DFT results

We ran r2SCAN+U on the (10-17) facet of Mn2FeTaO6 [R3] (remark: perhaps lowered by a distortion) and found that its surface energy per unit area is 1.15 J m⁻².

When dichromium carbide [Pbcn] is calculated with DFT-r2SCAN, the site magnetic moment (max.) is 1.88 Bohr magnetons, the magnetization is 0.00 T, the absolute spin polarisation at the Fermi level is 0.00 % and the energy change from FM to the most stable non-FM ordering is -103 meV per magnetic atom.

When YFe4Ge2 [Pnnm] is calculated with PBEsol+DMFT at 600 K with a fixed double counting, the DMFT magnetic-ion character of the band-edge states (lesser of the two edge values, 0 if there is no gap or a broad band defines it) is 0.00 % and the DMFT average long-lived local moment per Fe atom is 1.54 Bohr magnetons.

When Ba2VO4 [P21/c] is calculated with r2SCAN+DMFT on the frontier bands at 600 K, the single-axis instantaneous local moment (frontier-band DMFT) is 1 Bohr magnetons.